Computed values

Calculations on imidazole adsorbed on bare Mo(110) (molecular adsorption, coverage 0.89 nm⁻²) with rev-vdW-DF2 yield a shortest bond from adsorbate C to surface Mo of 2.15 Å.